Computed values

According to r²SCAN-D4//ωB97X-D3(BJ), gas-phase NCO⁺ formation via e⁻ + MoCl5(NCO) → MoCl5 + NCO⁺ + 2e⁻ (remark: not checked against measurements) has a thermochemical threshold at 0 K of 13.69 eV.
At the CCSD(T)//ωB97X-D3(BJ) level, the electron-impact fragmentation of BH3(CO) gas into the cation BH2(CO)⁺ and the atomic anion H⁻ (remark: not checked against measurements) shows a thermochemical threshold at 0 K of 11.07 eV.
At the CCSD(T)//ωB97X-D3(BJ) level, the gas-phase dissociative ionization e⁻ + GaMe2(O2CH) → GaMe(O2CH)⁺ + CH3 + 2 e⁻ (remark: not checked against measurements) shows a thermochemical threshold at 0 K of 10.06 eV.
According to r²SCAN-D4//ωB97X-D3(BJ), the gas-phase ion-pair formation e⁻ + MoOCl(OtBu) → MoO(OtBu)⁺ + Cl⁻ + e⁻ (remark: not checked against measurements) has a thermochemical threshold at 0 K of 8.30 eV.
According to B2GP-PLYP-D3(BJ)//ωB97X-D3(BJ), the gas-phase dissociative electron attachment e⁻ + WCp(CO)(NO) → WCp(CO)⁻ + NO (remark: not checked against measurements; a ground state's spin is unsure) has a thermochemical threshold at 0 K of 3.26 eV.
According to PBE0-D3(BJ)//ωB97X-D3(BJ), the gas-phase dissociative ionization e⁻ + Zn(OMe)2 → Zn(OMe) + OCH3⁺ (rearranged) + 2 e⁻ (remark: not checked against measurements) has a thermochemical threshold at 0 K of 10.66 eV.
At the r²SCAN-D4//ωB97X-D3(BJ) level, the gas-phase dissociative electron attachment e⁻ + GeH2(NCMe) → GeH(NCMe) + H⁻ (NCMe: acetonitrile) (remark: not checked against measurements) shows a thermochemical threshold at 0 K of 2.11 eV.
According to r²SCAN-D4//ωB97X-D3(BJ), the gas-phase ion-pair formation e⁻ + SiH3(NEtMe) → SiH2(NEtMe)⁺ + H⁻ + e⁻ (remark: not checked against measurements) has a thermochemical threshold at 0 K of 9.21 eV.
At the ωB97M-V//ωB97X-D3(BJ) level, dissociative electron attachment to gas-phase AsBr3 yielding AsBr2⁻ + Br (remark: not checked against measurements; a ground state's spin is unsure) shows a thermochemical threshold at 0 K of 0.53 eV.
According to PBE0-D3(BJ)//ωB97X-D3(BJ), the gas-phase ion-pair formation e⁻ + SnH2(tBu) → SnH2⁻ + tBu⁺ + e⁻ (remark: not checked against measurements) has a thermochemical threshold at 0 K of 6.81 eV.
At the PBE0-D3(BJ)//ωB97X-D3(BJ) level, the gas-phase dissociative ionization e⁻ + Pt(MeCp)Me3 → PtMe3⁺ + MeCp + 2 e⁻ (remark: not checked against measurements) shows a thermochemical threshold at 0 K of 9.65 eV.
According to r²SCAN-D4//ωB97X-D3(BJ), the gas-phase dissociative ionization e⁻ + GeCl2(NEt2) → GeCl2⁺ + NEt2 + 2 e⁻ (remark: not checked against measurements) has a thermochemical threshold at 0 K of 11.22 eV.
At the r²SCAN-D4//ωB97X-D3(BJ) level, dissociative electron attachment to gas-phase Mo(OAc)3 producing Mo(OAc)2⁻ and OAc (remark: not checked against measurements; a ground state's spin is unsure) shows a thermochemical threshold at 0 K of 3.63 eV.
According to r²SCAN-D4//ωB97X-D3(BJ), the gas-phase dissociative ionization e⁻ + GaMeEt → GaMe⁺ + C2H5 + 2 e⁻ (remark: not checked against measurements) has a thermochemical threshold at 0 K of 8.92 eV.
According to r²SCAN-D4//ωB97X-D3(BJ), the electron-induced loss of a singly charged fluorine cation from gas-phase MoF3(NH2) leaving neutral MoF2(NH2) and 2 free electrons (remark: not checked against measurements) has a thermochemical threshold at 0 K of 22.27 eV.
At the ωB97M-V//ωB97X-D3(BJ) level, the gas-phase dissociative ionization e⁻ + HfH(NMe2)2 → HfH(NMe2) + NMe2⁺ + 2 e⁻ (remark: not checked against measurements; the spin-orbit correction may lower a closed shell slightly too much; a ground state's spin is unsure; the ion is taken intact, though it has a lower isomer) shows a thermochemical threshold at 0 K of 12.75 eV.
According to ωB97M-V//ωB97X-D3(BJ), the gas-phase dissociative electron attachment e⁻ + SiH2FCl → SiHFCl⁻ + H (remark: not checked against measurements) has a thermochemical threshold at 0 K of 1.84 eV.
At the r²SCAN-D4//ωB97X-D3(BJ) level, the gas-phase ion-pair formation e⁻ + Sn(tBu)(NMe2) → Sn(NMe2)⁻ + tBu⁺ + e⁻ (remark: not checked against measurements) shows a thermochemical threshold at 0 K of 7.65 eV.
According to ωB97M-V//ωB97X-D3(BJ), the gas-phase dissociative ionization e⁻ + Cu(OMe) → Cu + OCH3⁺ (rearranged) + 2 e⁻ (remark: not checked against measurements) has a thermochemical threshold at 0 K of 9.64 eV.
According to ωB97M-V//ωB97X-D3(BJ), the gas-phase dissociative electron attachment e⁻ + CH2SiMe3 → CH3Si(CH2)CH3 + CH3⁻ (parent molecule: trimethylsilylmethyl radical) (remark: not checked against measurements) has a thermochemical threshold at 0 K of 2.25 eV.
At the B2GP-PLYP-D3(BJ)//ωB97X-D3(BJ) level, the gas-phase dissociative electron attachment e⁻ + BCl2(SMe) → BCl2⁻ + SMe (remark: not checked against measurements) shows a thermochemical threshold at 0 K of 3.16 eV.
At the ωB97M-V//ωB97X-D3(BJ) level, the gas-phase dissociative ionization e⁻ + LaCl3(OMe2) → LaCl3⁺ + Me2O + 2 e⁻ (remark: not checked against measurements) shows a thermochemical threshold at 0 K of 11.33 eV.
At the ωB97M-V//ωB97X-D3(BJ) level, the gas-phase ion-pair formation e⁻ + Co(tBu-dad) → Co⁺ + tBu-dad⁻ + e⁻ (tBu-dad: 1,4-di-tert-butyl-1,4-diazabutadiene) (remark: not checked against measurements; a ground state's spin is unsure) shows a thermochemical threshold at 0 K of 9.18 eV.
According to CCSD(T)//ωB97X-D3(BJ), the gas-phase dissociative ionization e⁻ + Ir(C4H6) → Ir⁺ + 1,3-C4H6 + 2 e⁻ (ligand: butadiene) (remark: not checked against measurements; a large triples correction; includes a large, rough spin-orbit shift; a ground state's spin is unsure) has a thermochemical threshold at 0 K of 10.95 eV.
According to PBE0-D3(BJ)//ωB97X-D3(BJ), gas-phase CH3⁺ formation via e⁻ + C2H5F → CH2F + CH3⁺ + 2e⁻ (parent molecule: fluoroethane) has a thermochemical threshold at 0 K of 13.82 eV.
At the PBE0-D3(BJ)//ωB97X-D3(BJ) level, the gas-phase dissociative ionization e⁻ + W(CO)4(N2) → W(CO)3(N2) + CO⁺ + 2 e⁻ (remark: not checked against measurements) shows a thermochemical threshold at 0 K of 15.98 eV.
According to ωB97M-V//ωB97X-D3(BJ), the reaction GaH2Br(g) + e⁻ → GaH2(g) + Br⁻(g) (remark: not checked against measurements) has a thermochemical threshold at 0 K of 0.66 eV.
According to ωB97M-V//ωB97X-D3(BJ), the gas-phase dissociative ionization e⁻ + ZnH(OiPr) → ZnH + OiPr⁺ (rearranged) + 2 e⁻ (remark: not checked against measurements; unsure, as CCSD(T) disagrees) has a thermochemical threshold at 0 K of 9.33 eV.
According to B2GP-PLYP-D3(BJ)//ωB97X-D3(BJ), the gas-phase ion-pair formation e⁻ + AlMe(OH2) → Al(OH2)⁺ + CH3⁻ + e⁻ (remark: not checked against measurements) has a thermochemical threshold at 0 K of 7.98 eV.
At the r²SCAN-D4//ωB97X-D3(BJ) level, dissociative electron attachment to gas-phase C2F5CH2OH producing C2F5⁻ and CH2OH (parent molecule: 2,2,3,3,3-pentafluoro-1-propanol) (remark: not checked against measurements) shows a thermochemical threshold at 0 K of 1.94 eV.
At the PBE0-D3(BJ)//ωB97X-D3(BJ) level, the gas-phase ion-pair formation e⁻ + ZnEt(NiPr2) → ZnEt⁻ + NiPr2⁺ (rearranged) + e⁻ (remark: not checked against measurements) shows a thermochemical threshold at 0 K of 7.36 eV.
At the PBE0-D3(BJ)//ωB97X-D3(BJ) level, the gas-phase dissociative electron attachment e⁻ + Si(O)HBr → SiOBr + H⁻ (remark: not checked against measurements) shows a thermochemical threshold at 0 K of 2.72 eV.